Q: What does HISS give for the Be–vacancy pair in cubic diamond (carbon) (spin-polarized, total moment 1 μB at charge state -1 and 2 μB at charge state -2)?
A: The configuration-coordinate difference ΔQ between the q = -1 and q = -2 equilibrium geometries is 0.83 amu^½ Å and the maximum atomic displacement between charge states -1 and -2 is 0.26 angstrom.

Q: What does HISS give for a complex of a substitutional B impurity at the Si site and a N vacancy in β-silicon nitride (nitrogen site having 3 silicon neighbours, mean distance 1.73 Å, excess of spin-up over spin-down worth 1 μB at charge +1 and 0 μB at charge 0) (remark: one charge is never the lowest (negative U))?
A: The configuration-coordinate difference ΔQ between the q = +1 and q = 0 equilibrium geometries is 2.88 amu^½ Å and the maximum atomic displacement between charge states +1 and 0 is 0.36 angstrom.